First-principles data

monoclinic AlScLu2O6 [C2/m], uniaxial strain ε = -1.5% along [010] by r2SCAN+D3(BJ)-ATM => m_e* 0.64 m₀
monoclinic C4H2N4S4 [C2/c], pressure: 3 GPa by r2SCAN+D3(BJ) (remark: doubtful: two programs disagree under rVV10) => m_e* 2.44 m₀
C8H14O4 [P1], at 1 GPa by HSE06+D3(BJ) (remark: doubtful) => m_e* 5.53 m₀
trigonal W3S2Se4 [P3m1], uniaxial strain ε = +0.5% along [11-20] by r2SCAN+D3(BJ) => m_e* 0.40 m₀